First-principles data

r²SCAN on r²SCAN+rVV10 geometries predicts that a surface Cu atom (bonded to H and 9 Cu; level with the adsorbate-free surface's top heavy atom; one of 4 alike) beside reacted GeH2 (split into Ge (on Cu) and 2 × H (on Cu)) on adsorbate-free Cu(111) (at a coverage of 1.14/nm²) (remark: other products may be lower) has a ground-state q_Bader(Cu) of 0.07 e and a q_Bader(Cu) with the core hole (hole charge included) of 0.56 e.

DFT (r2SCAN) gives a single interstitial Cu atom in a-Ta50C25N25 (largest-void insertion with ionic relaxation, mean of the per-site values) (remark: a learned potential made the glass) a Bader charge of Cu at its equilibrium site of -0.09 e, a QTAIM atomic volume of Cu at the equilibrium position of 12.1 Å³, a magnetic moment on Cu at its relaxed site of 0.0 μB and a shortest Cu–X distance (X = any atom), relaxed geometry of 2.08 Å.

DFT (r2SCAN) gives a single interstitial Cu atom in a-SnO2 (charge q = +1, average of all cells) (remark: a learned potential made the glass; charge or spin leaves the guest in some cells; an electronic state is unsure) a Q_Bader(Cu) at the initial minimum of the migration path of 1.23 e, a total spin moment at the initial state (IS) of the hop of 1 μB, a closest-atom distance from Cu at the starting site for migration of 1.82 Å and a deformation energy of the glass, initial site of the hop of 2.46 eV.

DFT (r2SCAN) gives a single interstitial Cu atom in a-Ta50Si20N30 (largest-void insertion with ionic relaxation, mean of the per-site values) (remark: a learned potential made the glass) a Bader charge of Cu at its equilibrium site of -0.45 e, a QTAIM atomic volume of Cu at the equilibrium position of 13.3 Å³, a magnetic moment on Cu at its relaxed site of 0.0 μB and a shortest Cu–X distance (X = any atom), relaxed geometry of 2.18 Å.

DFT (r2SCAN) predicts that a single interstitial Cu atom in a-MgSiO3 (charge state q = +2, lowest-energy site per supercell, averaged over supercells) (remark: a learned potential made the glass) has an electrons lost by Cu according to Bader charge analysis of 1.17 e and a total magnetization of 1 μB.

DFT (r2SCAN) predicts that Cu migration by the vacancy mechanism in NbC (Fm-3m) (on C's site, paired with a vacancy of C) has a QTAIM (Bader) net atomic charge of Cu at the saddle point of -0.73 e, a transition-state copper magnetic moment of 0.0 μB, a V_rel (saddle point) of 12.6 Å³, a d_min(Cu-C) at the TS of 2.01 Å and a d_min(Cu-Nb) at the TS of 2.40 Å.

r²SCAN+rVV10 predicts that one Cu atom on free-standing monolayer 1H-MoSe2 with O in place of one Se of the upper face (where it lands from below) has an electrons lost by Cu according to Bader charge analysis of 0.34 e, a Hirshfeld spin moment of Cu of 0.23 μB, a total magnetization of 1 μB, a shortest Cu-Se distance of 2.32 Å and a shortest Cu-Mo distance of 2.86 Å.

DFT (r2SCAN) predicts that a single interstitial Cu atom in a-Nb2O5 (charge q = +2, average of all cells) (remark: a learned potential made the glass) has a Q_Bader(Cu) at the initial minimum of the migration path of 1.26 e, a total spin moment at the initial state (IS) of the hop of 1 μB, a closest-atom distance from Cu at the starting site for migration of 1.94 Å and a deformation energy of the glass, initial site of the hop of 2.20 eV.